First-principles data

| Compound | Space group | System | Method | Calculated energy band gap [eV] |
|---|---|---|---|---|
| CrIn2SbO8 | Cmmm, No. 65 | on the lattice of MoIn2SbO8 | HSE06 | 1.48 |
| Zn3SeTe2 | P63mc | - | evGW0@r2SCAN | 1.91 |